First-principles data

r2SCAN+U gives La5Mo2O12 in P1 a mean Bader charge (La) of 2.16 e, a mean Bader charge (Mo) of 2.45 e and a mean Bader charge (O) of -1.31 e.
r2SCAN+rVV10 gives Ba6Bi2SbP in P21/c a mean Bader charge (Ba) of 1.27 e, a mean Bader charge (Bi) of -1.88 e, a mean Bader charge (Sb) of -1.90 e and a mean Bader charge (P) of -1.95 e.